Computed values

F elimination from adsorbed SiF₄ to adsorbed SiF₃ on Si-terminated PtSi(011) (lattice axes b < a < c) carrying 10.1 preadsorbed Si/nm², 1.58 nm² surface supercell by rev-vdW-DF2 => stretched Si-F bond length in the TS geometry (bond breaking) 1.84 angstrom, ν‡ (magnitude of the imaginary frequency, fixed slab) 71 cm-1, net charge on the adsorbate at the saddle point (Bader partitioning) -0.59 e, ΔE_ZPE‡ for the forward reaction -0.04 eV